r2SCAN+rVV10 predicts that orthorhombic Pca2_1 Hf0.5Zr0.5O2 with Y and Ti on 12.5% and 6.25% of the cation sites and compensating V_O on 3.12% of the O sites (σ = 0, Hf13Zr13Y4Ti2O62 SQS (one configuration), homogeneous P reversal through P4_2/nmc) (remark: not checked against measurements; the reversed state isn't stable) has a ΔE‡ to reach the t phase of 30.2 meV per formula unit.
r2SCAN+rVV10 gives Al-substituted polar orthorhombic ZrO2 with Al on 6.25% of cation sites and 1.56% of the O sites vacant to compensate it ((111)-oriented film at +1% epitaxial strain, biaxial, one Zr30Al2O63 special quasirandom structure, uniform switching through the t-phase) (remark: not checked against measurements; the reversed state isn't stable) a ΔE‡ to reach the t phase of 14.0 meV per formula unit.